Computed values

[r²SCAN+rVV10] C4H8Br4STe (space group P-1): Pugh's ratio B/G = 2.21, longitudinal sound velocity v_L = 2.40 km/s, shear-wave speed c_s = 1.28 km/s, average elastic wave velocity v_m = 1.42 km/s, Debye temperature T_D = 168 K, minimum phonon thermal conductivity = 0.43 W/(m·K)
[r²SCAN] intermetallic LaMg2Rh2 (space group I4/mmm): lanthanum 5d density of states at the Fermi energy per eV per lanthanum atom = 0.46, lanthanum 4f density of states at the Fermi energy per eV per lanthanum atom = 0.040, rhodium 4d density of states at the Fermi energy per eV per rhodium atom = 0.42
[r²SCAN] intermetallic Ca6In5Al (space group Cmmm): real part of the dielectric function at 633 nm = -11, absorptive part ε_2 of the complex permittivity for 633 nm light = 13
[r²SCAN+rVV10] LaPd2Bi2 (space group P21/m): occupation n_5d per La atom = 2.0, barycentre of the filled part of the La 5d band referenced to the Fermi energy = -2.28 eV, occupation n_4f per La atom = 0.2, barycentre of the filled part of the La 4f band referenced to the Fermi energy = -1.61 eV, occupation n_4d per Pd atom = 9.3, barycentre of the filled part of the Pd 4d band referenced to the Fermi energy = -3.26 eV
[r²SCAN] intermetallic YZrFe10 (space group Pmmm): ω_p = 3.89 eV, r.m.s. Fermi speed = 3.85 ×10⁵ m/s, ρ_0λ product = 15.2 ×10⁻¹⁶ Ω m², min. plasma freq. = 3.51 eV, largest principal plasma frequency = 4.25 eV, product of resistivity and electron mean free path along the most favourable axis = 12.4 ×10⁻¹⁶ Ω m²
[r²SCAN+rVV10] LaAgSb (space group P63/mmc): ε_2 at 0.5 eV excluding the intraband (Drude) term = 4.6, ε_2 at 0.75 eV excluding the intraband (Drude) term = 7.7, ε_2 at 1 eV excluding the intraband (Drude) term = 14, ε_2 at 1.25 eV excluding the intraband (Drude) term = 12, ε_2 at 1.5 eV excluding the intraband (Drude) term = 16, ε_2 at 2 eV excluding the intraband (Drude) term = 21
[r²SCAN] Pd12Cu6Te (palladium copper telluride) (space group R-3): electronic density of states N(E_F) with SO coupling = 0.68 per eV per atom
[r²SCAN] intermetallic K2Au (space group I4/mcm): average Bader volume per K atom = 30.5 Å^3, average Bader volume per Au atom = 55.5 Å^3
[r²SCAN] Bi4B6O15 (space group C2/c): occupation n_6s per Bi atom = 1.9, DOS-weighted average of E − E_VBM over occupied Bi 6s states = -8.18 eV, occupation n_6p per Bi atom = 1.3, DOS-weighted average of E − E_VBM over occupied Bi 6p states = -3.89 eV, occupation n_2p per B atom = 1.0, DOS-weighted average of E − E_VBM over occupied B 2p states = -5.77 eV
[r²SCAN+rVV10] Ca4SbAs2 (space group I-42d): density of states at the Fermi level = 0.70 per eV per atom
[r²SCAN] V5Cr4Ir (space group P4/mmm): ρλ along the worst axis = 22.9 ×10⁻¹⁶ Ω m², degree of spin polarization of the current = -19 %
[r²SCAN+rVV10] intermetallic Ba3NiAu (space group C2/m): elastic modulus c46 = 0.4 GPa
[r²SCAN] Ti3NiIr2In2Al (space group Amm2): average Bader volume per Ti atom = 10.2 Å^3, average Bader volume per Ni atom = 18.1 Å^3, average Bader volume per Ir atom = 25.1 Å^3, average Bader volume per In atom = 18.4 Å^3, average Bader volume per Al atom = 7.2 Å^3
[r²SCAN] La2Pt3AuSb4 (lanthanum platinum gold antimonide) (space group P-4m2): average Bader volume per La atom = 23.4 Å^3, average Bader volume per Pt atom = 24.8 Å^3, average Bader volume per Au atom = 23.6 Å^3, average Bader volume per Sb atom = 22.4 Å^3
[r²SCAN+rVV10] La3Ge3Br2 (space group C2/m): ρλ along the worst axis = 259 ×10⁻¹⁶ Ω m²
[r²SCAN] InIrS (indium iridium sulfide) (space group Pmn21): electron effective mass for density of states calculations = 0.96 m₀, effective density of states at the conduction band edge at 300 K = 2.4e+19 cm^-3, splitting between the lowest and second-lowest conduction bands = 0.34 eV, effective mass of holes = 0.90 m₀, effective hole mass for density of states calculations = 1.3 m₀, N_V (300 K) = 3.5e+19 cm^-3
[r²SCAN+rVV10 shifted to the HSE06 gap] CsRa2I5 (cesium radium iodide) (space group Immm): refractive index in the long-wavelength limit = 1.87, ion-clamped dielectric constant = 3.49, refractive index n (λ = 589 nm) = 1.92, Δn(λ → ∞) = 0.038, refractive-index anisotropy at 589 nm = 0.043, ν_d = 24
[r²SCAN] Sc6MgSn (space group P4/mmm): magnetic moment per atom = 0.5 μ_B/atom
[r²SCAN] intermetallic CaMgIn (space group Pnma): CIE L* = 83, CIELAB a* (+ red, − green) = 2, color parameter b* = 3, C* = 4
[HSE] Tl2PbMnCl8 (thallium lead manganese chloride) (space group P2/m): largest sphere-integrated Mn moment magnitude = 4.40 Bohr magnetons, largest sphere-integrated Tl moment magnitude = 0.27 Bohr magnetons, largest sphere-integrated Cl moment magnitude = 0.14 Bohr magnetons
[r²SCAN] intermetallic Pd3CuAl2 (space group P4/mmm) (remark: metallic, and in good metals electrons carry most of the heat): Pugh's ratio B/G = 4.44, longitudinal sound velocity v_L = 5.04 km/s, shear-wave speed c_s = 2.10 km/s, average elastic wave velocity v_m = 2.38 km/s, Debye temperature T_D = 295 K, minimum phonon thermal conductivity = 0.89 W/(m·K)
[r²SCAN] AgBi2RuO8 (silver bismuth ruthenium oxide) (space group Cmmm): EFG V_zz (Ag) = 7.61 ×10²¹ V/m², quadrupole asymmetry parameter for silver = 0.62, EFG V_zz (Bi) = 21.5 ×10²¹ V/m², quadrupole asymmetry parameter for bismuth = 0.35, magnitude of the Bi quadrupole coupling constant = 219 MHz, position of the highest-frequency peak in the bismuth NQR spectrum = 36.2 MHz
[r²SCAN] Y2H4S (space group R-3m): m_e* = 0.55 m₀
[r²SCAN] intermetallic ZnGa3Sn (space group P21/m): real part of the dielectric function at 633 nm = -36, absorptive part ε_2 of the complex permittivity for 633 nm light = 31
[r²SCAN] intermetallic TiPdCu4 (space group F-43m): CIE L* = 80, CIELAB a* (+ red, − green) = -6, color parameter b* = 1, C* = 6
[r²SCAN] Mg2InVN4 (space group Pmn21): electron m* (∥ a) = 1.7 m₀, electron effective mass m_e* along the b direction = 6.5 m₀, electron effective mass m_e* along the c direction = 7.4 m₀
[r²SCAN] IrSnAs (iridium tin arsenide) (space group P21/c): real part of the dielectric function at 633 nm = 5.8, absorptive part ε_2 of the complex permittivity for 633 nm light = 9.8
[r²SCAN] ordered Y2AgGa0.5Al0.5 (space group R-3m): occupation n_4d per Y atom = 2.0, barycentre of the filled part of the Y 4d band referenced to the Fermi energy = -2.04 eV, occupation n_4d per Ag atom = 9.7, barycentre of the filled part of the Ag 4d band referenced to the Fermi energy = -5.23 eV, occupation n_4s per Ga atom = 1.2, barycentre of the filled part of the Ga 4s band referenced to the Fermi energy = -6.31 eV
[r²SCAN] intermetallic Sc3ZnIn (space group Cmcm): G = 39.9 GPa, tensile modulus = 101 GPa, Poisson ratio (ν) = 0.26, theoretical density = 4.87 g/cm^3, bulk modulus −V(∂P/∂V) = 71.4 GPa, universal anisotropy = 2.0
[r²SCAN] intermetallic Ba2Pd7 (space group R-3m) (remark: metallic, and in good metals electrons carry most of the heat): Pugh's ratio B/G = 2.91, longitudinal sound velocity v_L = 3.91 km/s, shear-wave speed c_s = 1.90 km/s, average elastic wave velocity v_m = 2.13 km/s, Debye temperature T_D = 233 K, minimum phonon thermal conductivity = 0.58 W/(m·K)
[r²SCAN] V3Ir2Pt (space group P4/mmm): absorption cross section per particle volume (C_abs/V) for a small sphere immersed in water, 400 to 700 nm = 8.0 μm²/μm³, absorption cross section per particle volume (C_abs/V) for a small sphere immersed in water, 700 to 1350 nm = 3.5 μm²/μm³
[r²SCAN] La2TaPt3Si4 (lanthanum tantalum platinum silicide) (space group P-4m2): reflectance at 450 nm = 49 %, reflectance at 550 nm = 47 %, reflectance at 633 nm = 52 %, reflectance at 650 nm = 52 %